Q: What does TASK give for C replacing O near the interface of an amorphous SiO2 layer on amorphous InGaZnO4 (6.7 Å into the amorphous InGaZnO4 from interface 2) (remark: one site in one model; the glass itself may hold the carrier; includes a wider rearrangement of the stack; an unsure charge correction; its depth differs with its charge; the same calculation in HSE06 missed its lab check)?
A: The transition level above valence band of amorphous InGaZnO4 (+6/+4) is 1.72 eV.

Q: What does HSE give for V_Ga close to the interface of amorphous HfO2 deposited on amorphous InGaZnO4 (1.0 Å into the amorphous InGaZnO4 from interface 1) (remark: one site in one model; includes a wider rearrangement of the stack; an unsure charge correction; a broken-symmetry spin state; this method missed its lab check)?
A: The transition level above valence band of amorphous InGaZnO4 (+4/0) is 1.29 eV.

Q: What does TASK give for O-site N with added H close to the a-Al2O3/a-InGaZnO4 interface (6.6 Å into the amorphous InGaZnO4 from interface 2) (remark: one site in one model; a metastable level in HSE06; the glass itself may hold the carrier; the passivant doesn't stay bonded at the defect; includes a wider rearrangement of the stack; an unsure charge correction; its depth differs with its charge; the same calculation in HSE06 missed its lab check)?
A: The transition level above valence band of amorphous InGaZnO4 (+6/+5) is 2.23 eV and the transition level above valence band of amorphous InGaZnO4 (+3/+2) is 0.00 eV.